{"formula": "Si(100)-(2×1), with one H on each dimer atom", "case": "etch step (*O)(*Si)(*SiH)SiH + HCl(g) → (*O)(*SiH)SiHCl + *SiH (HCl breaking the Si-Si back bond; O inserted in one of its back bonds), 1.18 nm² cell", "xc": "RPBE//r2SCAN+rVV10", "remark": "r2SCAN+rVV10 missed its lab check on barriers", "activation energy from the adsorbed state [eV]": 1.67}
{"formula": "α-cristobalite SiO₂(101) surface with 4.9 single silanol groups/nm²", "case": "reaction O-ZnMe* + NH3 → O-Zn(NH2)* + CH4 (co-reactant's ligand exchange; following O-H* + ZnMe2 → O-ZnMe* + CH4; the grafted Zn is bonded to one O of the surface), periodic cell with a 1.63 nm² cross section", "xc": "rev-vdW-DF2//r2SCAN+rVV10", "remark": "r2SCAN+rVV10 missed its lab check on barriers", "activation energy from the adsorbed state [eV]": 1.00, "ΔETS (vs. separated reactants) [eV]": 0.18, "reverse barrier from an intermediate [eV]": 1.31, "largest energy rise from any state to any later state along the reaction coordinate, including product desorption [eV]": 1.00}
{"formula": "NH₂/NH-terminated β-Si₃N₄(0001) (6.0 and 6.0 nm⁻², respectively)", "case": "reaction N-SiI3* + NH3 → N-SiI2(NH2)* + HI (co-reactant's ligand exchange; following N-H* + SiI4 → N-SiI3* + HI; the grafted Si is bonded to one NH of the surface), periodic cell with a 1.50 nm² cross section", "xc": "r2SCAN+rVV10", "remark": "this method missed its lab check on barriers", "activation energy from the adsorbed state [eV]": 0.61, "ΔETS (vs. separated reactants) [eV]": 0.09, "reverse barrier from an intermediate [eV]": 0.87, "largest energy rise from any state to any later state along the reaction coordinate, including product desorption [eV]": 0.90}
{"formula": "slab of Ge(100)-(2×1) with one OH and one H bonded to every dimer, OH lining one side of the row and H the other", "case": "etch step (*Ge)2(*GeH)Ge(OH) + HF(g) + HF(g) → (*Ge)2GeF(OH) + *GeH2 + HF(g) (HF breaking the Ge-Ge dimer bond, with a second HF as the proton's relay), reacting Ge with initial Ge–O 1.80 Å and Ge–Ge 2.44, 2.45, 2.51 Å, 2.51 Å bond cleaved, 1.28 nm² supercell", "xc": "HSE06-D3(BJ)//r2SCAN+rVV10", "remark": "r2SCAN+rVV10 missed its lab check on barriers; the relay never takes the proton", "activation energy from the adsorbed state [eV]": 1.84, "ΔETS vs. isolated reactants [eV]": 0.29, "reverse barrier from an intermediate [eV]": 1.51}
{"formula": "glassy CaMgSi₂O₆", "case": "reaction Si-O + HF → Si-F + H-O of one molecule with one Si-O bond, single site picked for low TS energy, d(Si–O) = 1.6 Å, attacked Si coordination 4 O, leaving O coordination 1 Si + 2 Ca, angles to the bond at that O = 94°, 134°", "xc": "PBE0-D3(BJ) on r2SCAN+rVV10 geometries", "remark": "barely checked against measurements; a learned potential made the glass; other bonds change too; probably about 0.2 eV too low, to judge by coupled cluster on molecules; the search is unsure in glasses with a metal; includes the molecule's move from another atom, where it may react more easily; the attacked bond doesn't fully break", "ETS − E(lowest state of the molecule beside the bond) [eV]": 0.62}
{"formula": "clean InAs(111)B-2×2", "case": "reaction Al(CH3)3(g) → Al(CH3)2* + CH3* (dissociative adsorption) at two atoms of one trimer (bare As and bare As), 1.92 nm² cell", "xc": "RPBE//r2SCAN+rVV10", "remark": "r2SCAN+rVV10 missed its lab check on barriers", "activation energy from the adsorbed state [eV]": 1.06, "energy of the transition state above the separated reactants [eV]": 1.22, "overall activation energy, largest rise from any state to a later one [eV]": 1.22}
{"formula": "fluorinated α-Al2O3(0001), with 15.3 F per nm²", "case": "ligand transfer F* + SiH2Cl2 → Cl* + SiH2FCl, which hands Cl to a top Al atom (originally bonded to 3 O and 3 F), 1.37 nm² cell", "xc": "rev-vdW-DF2//r2SCAN+rVV10", "remark": "r2SCAN+rVV10 missed its lab check on barriers; a surface atom is also pulled from its site", "activation energy from the adsorbed state [eV]": 2.98, "ΔETS (relative to the separated reactants) [eV]": 2.74, "reverse activation barrier relative to the adsorbed products [eV]": 1.14, "maximum energy climb along the path through desorption, from any state to a later one [eV]": 2.98}
{"formula": "adsorbate-free AlAs(110)", "case": "reaction GaCl3(g) → GaCl2* + Cl* (dissociative adsorption; GaCl2 goes to the As atom and Cl to the Al atom) at two bonded surface atoms (bare Al and bare As), periodic cell with a 1.36 nm² cross section", "xc": "rev-vdW-DF2//r2SCAN+rVV10", "remark": "r2SCAN+rVV10 missed its lab check on barriers; the saddle may be that of another motion", "activation energy from the adsorbed state [eV]": 0.63, "ΔETS (vs. separated reactants) [eV]": -1.90}
{"formula": "hydroxylated wurtzite ZnO(0001), with 5.6 bridging OH per nm²", "case": "reaction O-H* + O-Zn(OH)* → (O)2Zn* + H2O (condensation; following O-H* + ZnMe2 → O-ZnMe* + CH4 and then O-ZnMe* + H2O → O-Zn(OH)* + CH4; the grafted Zn is bonded to one O and one OH of the surface), 1.08 nm² cell", "xc": "HSE06-D3(BJ)//r2SCAN+rVV10", "remark": "not checked against measurements; may be largely strain; the polar slab has an unscreened field", "activation energy Ea [eV]": 1.20, "Ea,rev (from adsorbed products) [eV]": -0.01, "overall barrier height, largest energy difference between any state and a later, higher one, counting desorption [eV]": 2.02}
{"formula": "(111)A-oriented GaAs with a clean 2×2 surface", "case": "reaction AsH2C(CH3)3(g) → AsHC(CH3)3* + H* (dissociative adsorption; AsHC(CH3)3 goes to the Ga atom and H to the As atom) at two bonded surface atoms (bare Ga and bare As), 1.66 nm² slab cell", "xc": "HSE06-D3(BJ)//r2SCAN+rVV10", "remark": "r2SCAN+rVV10 missed its lab check on barriers", "activation energy from the adsorbed state [eV]": 1.20, "energy of the transition state above the separated reactants [eV]": 0.24, "reverse activation energy [eV]": 1.03, "overall activation energy, largest rise from any state to a later one [eV]": 1.20}
{"formula": "LiF(100)", "case": "ligand transfer F* + SiCl4 → Cl* + SiFCl3, which hands Cl to a top Li atom (originally bonded to 5 F), 1.18 nm² cell", "xc": "RPBE//r2SCAN+rVV10", "remark": "r2SCAN+rVV10 missed its lab check on barriers; a higher saddle may lie on the way; a lower path may exist; the saddle covers only a later part of the step", "activation energy from the adsorbed state [eV]": 1.06, "ΔETS (relative to the separated reactants) [eV]": 1.33, "maximum energy climb along the path through desorption, from any state to a later one [eV]": 1.33}